potassium hexafluorobismuthate(V) in I4/m, tetragonal / PBE0 / magnetic moment: 0.0 μB/atom
SiAsH in R3c, rhombohedral / HSE06 / calculated band gap: 2.7 eV
Ba2S2O7 in P21/m, monoclinic / r2SCANh / formation energy: -2.4 eV/atom
OsTcO4 in P21 / r²SCAN / formation energy: -1.4 eV/atom
Al4Ag2Te7 in C2, monoclinic / r²SCAN / density: 4.93 g/cm³ / energy above competing phases: 3 meV/atom / cohesive energy: 3.25 eV/atom
cubanite (CuFe2S3) in Pnma / r2SCAN linear response / magnon bandwidth by linear response: 234 meV / Curie-Weiss temperature by linear response: -766 K / magnon speed by linear response: 59.6 km/s
MoTaC in P21212, orthorhombic, ISPIN = 1 / r²SCAN / bulk modulus: 297 GPa
Mn2Rb3Cl8 in Amm2, orthorhombic / r2SCAN+U / volume: 31 Å³/atom
PtYSi in Pnma, orthorhombic / r2SCAN+rVV10 / formation energy: -1.3 eV/atom
MoP2O8 in C2, monoclinic / r2SCANh / formation energy: -2.2 eV/atom
K2NaN3O9 in P31, trigonal / r2SCANh / calculated least direct gap: 4.70 eV / density: 2.25 g/cm³ / energy above competing phases: 16 meV/atom
tricesium bismuthide in Fm-3m, cubic / HSE06 / bulk modulus in HSE06: 10 GPa / shear modulus in HSE06: 4 GPa / Young's modulus in HSE06: 11 GPa